We ran PBE on cubic ordered Mg$_{0.5}$Cd$_{0.5}$Ga$_2$O$_4$ (space group No. 216) and found that its static k value is 11.4. When orthorhombic ordered LaCl$_{1.5}$I$_{1.5}$ (space group No. 38) (+0.75% axial strain in the [100] direction) is calculated with PBE+D3(BJ), the static k value is 11.6. When RbAu (space group Pm-3m) (+2.25% biaxial strain in the (001) plane) is calculated with PBE, the static k value is 10.4. We ran PBEsol on rock-salt MgSe (space group Fm-3m) (+1.2% biaxial strain in the (111) plane) and found that its static k value is 18.4. We ran PBEsol on PbFCl-type CaFBr and found that its static k value is 8.6. We ran r2SCAN on orthorhombic ordered Cd$_{0.75}$Mg$_{0.25}$S$_{0.5}$Se$_{0.5}$ (space group No. 35) and found that its static k value is 8.7. We ran LDA on orthorhombic SnHfO$_4$ (space group No. 65) and found that its static k value is 16.3. We ran PBE+D3(BJ) on 2H-WSe2 (space group P63/mmc) (-3% uniaxial strain along [0001]) and found that its static k value is 14.1. When unstrained WSe2 (P63/mmc) is measured, the static permittivity is 9 (along c).